[DFT-HSE06] polar orthorhombic hafnia (space group Pca21), Ta-on-Hf substitution next to a Zr-on-Hf substitution (Ta_Hf–Zr_Hf), charge 0, spin 1/2, about C1 symmetry, nucleus: Ta with 7 O at 2.02 to 2.26 Å, part of the defect and with the most spin (remark: transition-metal guests' couplings missed their lab check; much of the isotropic part may be the PAW potential's error; the PAW potential made test molecules' isotropic parts too large; the electron may be partly the host's own; the orbital term is left out, and may be large; the isotropic part lacks core polarization; in a test radical the isotropic part was over 25% off the all-electron value): smallest-magnitude principal value of the ¹⁸¹Ta hyperfine coupling tensor = -353 MHz, ¹⁸¹Ta hyperfine matrix eigenvalue with the middle absolute value = -444 MHz, ¹⁸¹Ta hyperfine tensor principal value of largest magnitude = -624 MHz
[DFT-HSE06] HfZrO4 (space group Pc), Ta on Hf's site next to a vacancy of O, polar orthorhombic phase, Hf and Zr in alternate (001) planes, charge -2, spin 1/2, on the O site with 1 Hf and 2 Zr at a mean 2.11 Å, about C1 symmetry, nucleus: Ta with 5 O at 2.04 to 2.38 Å and 1 Zr at 2.83 Å, part of the defect and with the most spin (remark: transition-metal guests' couplings missed their lab check; much of the isotropic part may be the PAW potential's error; the PAW potential made test molecules' isotropic parts too large; the orbital term is left out, and may be large; the isotropic part lacks core polarization; in a test radical the isotropic part was over 25% off the all-electron value): smallest-magnitude principal value of the ¹⁸¹Ta hyperfine coupling tensor = -10.1 MHz, ¹⁸¹Ta hyperfine matrix eigenvalue with the middle absolute value = -112 MHz, ¹⁸¹Ta hyperfine tensor principal value of largest magnitude = -168 MHz